Computed values

Calculations on monoclinic SnNa2Se3 [C2/m] with r2SCAN+rVV10 yield a Sn 5s orbital occupancy per atom of 1.2, a mean energy of the filled tin 5s states measured from the valence band edge of -7.21 eV, a Sn 5p orbital occupancy per atom of 2.0, a Se 4p orbital occupancy per atom of 4.8 and a mean energy of the filled selenium 4p states measured from the valence band edge of -1.53 eV.
Calculations on CeMgRuRh [Pmmm] with r²SCAN yield a Ce 5d orbital occupancy per atom of 2.8, a normalized first moment of the occupied Ce 5d projected density of states about E_F of -2.73 eV, a Ce 4f orbital occupancy per atom of 1.1, a normalized first moment of the occupied Ce 4f projected density of states about E_F of -1.40 eV, a Ru 4d orbital occupancy per atom of 7.5 and a normalized first moment of the occupied Ru 4d projected density of states about E_F of -1.89 eV.
Calculations on tetragonal ZnHfGe [I4/mmm] with r²SCAN yield a Ge 4p orbital occupancy per atom of 3.3 and a normalized first moment of the occupied Ge 4p projected density of states about E_F of -3.89 eV.
Calculations on tetragonal GaIn2Sc3 [P4/mmm] with r²SCAN yield a Ga 4s orbital occupancy per atom of 1.2, a normalized first moment of the occupied Ga 4s projected density of states about E_F of -6.60 eV, a Ga 4p orbital occupancy per atom of 2.5 and a normalized first moment of the occupied Ga 4p projected density of states about E_F of -2.51 eV.